Simulation summary

CdGa2SnAs4 (space group I-42m), Sc substituting for Sn, 1 in 5 | DFT-PBEsol | calculated electronic gap between occupied and empty levels: 0.000 eV
AuNbS3 (space group P21/m) | optPBE-vdW | calculated electronic gap between occupied and empty levels: 0.136 eV